First-principles data

We ran ωB97M-V/C-PCM//B3LYP-D4 on Si–Ge bond cleavage in SiH(GeH₃)F-GeH₃ (a cluster model of SiGe) by HF₂⁻ in aqueous solution (1 M etchant, 3 more waters treated explicitly, associative channel) (remark: this method missed its lab check; no saddle was found, so a constrained structure stands in for it) and found that its free energy of the Si–F bond-forming transition state TS1 relative to the isolated reactants at 25 °C is 45.3 kJ mol⁻¹ and its G(TS2) − G(separated reactants) for the Si–Ge bond-breaking step at 25 °C is 49.7 kJ mol⁻¹.

When H₂SO₄ attack on a Si(OH)₂F-OSi(OH)₃ cluster representing SiO₂ with Si–O bond rupture in aqueous medium (reactants plus 3 explicit H2O, preformed etchant complex conc. 1 M, associative mechanism) is calculated with r²SCAN-D4/SMD//B3LYP-D4 (remark: this method missed its lab check; in ωB97M-V/SMD it lies below a neighboring minimum, so is no barrier from that side), the Gibbs free energy difference ΔG at 25 °C of transition state 1 (Si-O formation accompanied by H transfer) with respect to the sum of the isolated reactants is 31.8 kJ mol⁻¹.

We ran ωB97M-V/C-PCM//B3LYP-D4 on the aqueous cleavage of the Si-F bond of SiF3-F by HO2⁻ (keeping its O-O bond) (1 M etchant, 3 more waters treated explicitly, associative channel) (remark: this method missed its lab check; no saddle was found, so a constrained structure stands in for it) and found that its free energy of the Si–O bond-forming transition state TS1 relative to the isolated reactants at 25 °C is 24.0 kJ mol⁻¹.

When the aqueous cleavage of the Si-O bond of SiF-O at a corner of the cage Si4O6, whose other corners bear H (a cluster model of SiO2) by F⁻ (1 M etchant, 3 more waters treated explicitly, associative channel) is calculated with PBE0-D3(BJ)/SMD//B3LYP-D4 (remark: this method missed its lab check; in ωB97M-V/SMD it lies below a neighboring minimum, so is no barrier from that side), the free energy of the Si–F bond-forming transition state TS1 relative to the isolated reactants at 25 °C is 39.7 kJ mol⁻¹.

We ran ωB97M-V/SMD//B3LYP-D4 on the reaction of SiH₃-OH with HF in water that breaks the Si-O bond (1 M etchant, 3 more waters treated explicitly, associative channel) (remark: this method missed its lab check; in ωB97M-V/SMD it lies below a neighboring minimum, so is no barrier from that side) and found that its relative Gibbs free energy of TS1 (Si-F bond forming and 2 H transfers, 25 °C, separated reactants set to zero) is 52.6 kJ mol⁻¹ and its G_rel of the 2nd TS (2 H transfers, T = 25 °C, zero at isolated reactants) is 52.9 kJ mol⁻¹.

We ran r²SCAN-D4/SMD//B3LYP-D4 on Ga–As bond cleavage in Ga(OH)₂(H₂O)-AsH₂ (a cluster model of GaAs) by OH⁻ in aqueous solution (reactants plus 4 explicit H2O, etchant conc. 1 M, hydrolysis route) (remark: this method missed its lab check; no saddle was found, so a constrained structure stands in for it; includes the metal's uptake of water; the metal may hold too few waters) and found that its relative Gibbs free energy of TS1 (Ga-O bond making, Ga-As bond breaking, 25 °C, separated reactants = 0) is 24.5 kJ mol⁻¹.

We ran PBE0-D3(BJ)/SMD//B3LYP-D4 on the aqueous cleavage of the Si-O bond of Si(OSiH3)2(SiH3)-OSiH3 (a cluster model of silicon's native oxide) by F⁻ (1 M etchant, 3 more waters treated explicitly, associative channel) (remark: this method missed its lab check; in ωB97M-V/SMD it lies below a neighboring minimum, so is no barrier from that side) and found that its free energy of the Si–F bond-forming transition state TS1 relative to the isolated reactants at 25 °C is 46.1 kJ mol⁻¹.

When aqueous F⁻ attack on cluster-modeled low-k organosilicate (SiF₃-CH₃) with Si-C bond rupture (no further explicit waters, etchant at 1 mol/L, associative path) is calculated with r²SCAN-D4/SMD//B3LYP-D4 (remark: this method missed its lab check; no saddle was found, so a constrained structure stands in for it; in ωB97M-V/SMD it lies below a neighboring minimum, so is no barrier from that side; with so few waters the separated reactants lie too high, so the etchant seems too reactive), the free energy of the Si–F bond-forming transition state TS1 relative to the isolated reactants at 25 °C is 13.1 kJ mol⁻¹.

When the aqueous oxidation of the Si-Si bond of SiF-Si at a corner of a ten-atom cage cut from silicon and capped with H, as on a (111) face (a cluster model of silicon) by H2O2 (stepwise oxidation mechanism, 3 additional explicit waters, etchant concentration 1 mol/L) is calculated with ωB97M-V/C-PCM//B3LYP-D4 (remark: this method missed its lab check; in ωB97M-V/SMD it lies below a neighboring minimum, so is no barrier from that side), the Gibbs free energy difference ΔG at 25 °C of transition state 1 (Si-O formation accompanied by H transfer) with respect to the sum of the isolated reactants is 74.4 kJ mol⁻¹.

When the aqueous oxidation of the Ge-Si bond of GeH-Si at a corner of a ten-atom cage cut from silicon and capped with H, as on a (111) face, with Si elsewhere (a cluster model of SiGe) by H2O2 (stepwise oxidation mechanism, 3 additional explicit waters, etchant concentration 1 mol/L) is calculated with r²SCAN-D4/SMD//B3LYP-D4 (remark: this method missed its lab check; in ωB97M-V/SMD it lies below a neighboring minimum, so is no barrier from that side), the relative Gibbs free energy of TS1 (Si-O bond forming and 2 H transfers, 25 °C, separated reactants set to zero) is 74.5 kJ mol⁻¹.

When the reaction of aqueous HF with Si(GeH₃)₃-H (a cluster model of SiGe) that breaks the Si-H bond (1 M etchant, 3 more waters treated explicitly, associative channel) is calculated with ωB97M-V/SMD//B3LYP-D4 (remark: this method missed its lab check; in ωB97M-V/SMD it lies below a neighboring minimum, so is no barrier from that side), the relative Gibbs free energy of TS1 (Si-F bond forming and 2 H transfers, 25 °C, separated reactants set to zero) is 79.6 kJ mol⁻¹.

We ran PBE0-D3(BJ)/SMD//B3LYP-D4 on HF attack on a Si(GeH₃)₂(OH)-GeH₃ cluster representing SiGe with Si–Ge bond rupture in aqueous medium (1 M etchant, 3 more waters treated explicitly, associative channel) (remark: this method missed its lab check; in ωB97M-V/SMD it lies below a neighboring minimum, so is no barrier from that side) and found that its relative Gibbs free energy of TS1 (Si-F bond forming and 2 H transfers, 25 °C, separated reactants set to zero) is 58.0 kJ mol⁻¹ and its Gibbs free energy of TS3 (2 H transfers) relative to the separated reactants at 25 °C is 58.2 kJ mol⁻¹.

When the H₂O₂-induced oxidation in water of the Si–Ge linkage in a SiH(SiH₃)₂–GeH₃ cluster representing SiGe (stepwise oxidation mechanism, 3 additional explicit waters, etchant concentration 1 mol/L) is calculated with ωB97M-V/SMD//B3LYP-D4 (remark: this method missed its lab check; in ωB97M-V/SMD it lies below a neighboring minimum, so is no barrier from that side), the relative Gibbs free energy of TS1 (Si-O bond forming and 2 H transfers, 25 °C, separated reactants set to zero) is 102.6 kJ mol⁻¹.

We ran PBE0-D3(BJ)/SMD//B3LYP-D4 on the aqueous oxidation of the Si-Si bond of Si(OH)-Si across the dimer of a nine-atom cage cut from Si(100) and capped with H (a cluster model of silicon) by H2O2 (stepwise oxidation mechanism, 3 additional explicit waters, etchant concentration 1 mol/L) (remark: this method missed its lab check; in ωB97M-V/SMD it lies below a neighboring minimum, so is no barrier from that side) and found that its Gibbs free energy difference ΔG at 25 °C of transition state 1 (Si-O formation accompanied by H transfer) with respect to the sum of the isolated reactants is 71.3 kJ mol⁻¹.

When the aqueous cleavage of the Ge-O bond of GeH2(SiH3)-OH (a cluster model of SiGe) by F⁻ (3 further explicit waters, etchant at 1 mol/L, associative path) is calculated with DLPNO-CCSD(T)/CBS//B3LYP-D4 plus ωB97M-V/SMD solvation (remark: this method missed its lab check; no saddle was found, so a constrained structure stands in for it), the free energy of the Ge–F bond-forming transition state TS1 relative to the isolated reactants at 25 °C is 47.9 kJ mol⁻¹ and the ΔG(TS3, Ge–O cleavage) vs. separated reactants at 25 °C is 90.5 kJ mol⁻¹.

When the oxidation of SiH₂F–GeH₃ (SiGe model cluster) at the Si–Ge bond by CH3COOOH(aq) (stepwise oxidation mechanism, 3 additional explicit waters, etchant concentration 1 mol/L) is calculated with LC-ωPBE-D3(BJ)/SMD//B3LYP-D4 (remark: this method missed its lab check; in ωB97M-V/SMD it lies below a neighboring minimum, so is no barrier from that side), the Gibbs free energy difference ΔG at 25 °C of transition state 1 (Si-O formation accompanied by H transfer) with respect to the sum of the isolated reactants is 33.4 kJ mol⁻¹.